Crystal & Space group & Theory & Zn RMS displacement per axis at 0 K [Å] & Sc RMS displacement per axis at 0 K [Å] & Ga RMS displacement per axis at 0 K [Å] & O RMS displacement per axis at 0 K [Å] \\
\hline
ZnScGaO4 & R3m & r2SCAN & 0.041 & 0.043 & 0.035 & 0.053 \\